{"compound": "amorphous SiO2 with 4.1 OH/nm²", "system": "reaction Ru(chd)(CO)3 → Ru(chd)(CO)2* + CO (Ru(chd)(CO)3 = tricarbonyl(1,3-cyclohexadiene)ruthenium) at a full inhibitor layer of (dimethylamino)trimethylsilane (bound by SiMe3(NMe2) + H* → SiC3H9* + C2H7N; 2.8 per nm²), less one molecule per cell,, 1.45 nm² cell", "method": "r²SCAN+rVV10", "remark": "one patch of a glass that a learned potential made; the slab has a lower form", "Bader charge of the reacting O atom at the transition state [e]": -1.67, "Bader charge of the reacting Ru atom at the transition state [e]": 0.79, "Bader charge of the reacting C atom at the transition state [e]": 1.17}
{"compound": "amorphous Al2O3 with 7.2 OH/nm²", "system": "reaction O-H* + HfCl4 → O-HfCl3* + HCl at a full inhibitor layer of acetylacetone (enol) (bound by Hacac + OH* → C5H7O2* + H2O; 3.6 per nm²), 1.11 nm² cell", "method": "r²SCAN+rVV10", "remark": "one patch of a glass that a learned potential made; the slab has a lower form", "Bader charge of the reacting O atom at the transition state [e]": -1.54, "Bader charge of the reacting H atom at the transition state [e]": 0.40, "Bader charge of the reacting Hf atom at the transition state [e]": 2.52, "Bader charge of the reacting Cl atom at the transition state [e]": -0.40}